At the ωB97X-D3(BJ) level, the transition state of the gas-phase reaction MoOF4 + Si(NH2)(OSiH3)3 → MoO(NHSi(OSiH3)3)F3 + HF (singlet path; second reactant: a molecular model of an amino group on oxide; surface modeled: silicon oxynitride) shows a distance between the Mo and F atoms of the bond being broken of 2.30 Å, a Mo-F Mayer bond order (breaking bond) of 0.39, a distance between the H and N atoms of the bond being broken of 1.33 Å, a H-N Mayer bond order (breaking bond) of 0.35, a distance between the Mo and N atoms of the bond being made of 2.08 Å and a Mayer's bond order for the nascent molybdenum-nitrogen bond of 0.78.
According to ωB97X-D3(BJ), the gas-phase adduct of MoO2F2 with CH3OH preceding protonolysis to MoO2(CH3O)F and HF (multiplicity: singlet) has a distance between the Mo and F atoms whose bond is broken in the reaction of 1.89 Å, a Mayer bond order of the reaction's scissile Mo–F bond of 0.73, a distance between the H and O atoms whose bond is broken in the reaction of 0.97 Å, a Mayer bond order of the reaction's scissile H–O bond of 0.94, a d(Mo–O) for the bond formed by the reaction of 2.26 Å and a Mo–O Mayer BO (bond made in the reaction) of 0.31.
At the ωB97X-D3(BJ) level, the gas-phase reaction MoOF4 + cyclo[OSiH2OSiH2OSiH2OSiH2] → MoO(OSiH2OSiH2OSiH2OSiH2F)F3 (second reactant: a molecular model of a siloxane ring of four Si; surface modeled: silica) (remark: the new group bends back onto the metal, which a surface may not allow) shows a Mo–F distance in the product (broken bond) of 4.87 Å, a MBO of the broken Mo–F bond in the product of 0.00, a length of the newly formed Mo–O bond in the product of 1.84 Å, a Mayer bond index for the Mo-O bond formed in the product of 1.01, a length of the newly formed Si–F bond in the product of 1.60 Å and a Mayer bond index for the Si-F bond formed in the product of 1.09.
According to ωB97X-D3(BJ), the activated complex in the gas-phase protolytic reaction between MoOF4 and HI that yields MoOF3I and HF (reaction path with spin multiplicity 1) has a distance between the Mo and F atoms of the bond being broken of 2.07 Å, a Mo-F Mayer bond order (breaking bond) of 0.48, a distance between the H and I atoms of the bond being broken of 1.86 Å, a H-I Mayer bond order (breaking bond) of 0.53, a distance between the Mo and I atoms of the bond being made of 3.00 Å and a Mayer's bond order for the nascent molybdenum-iodine bond of 0.62.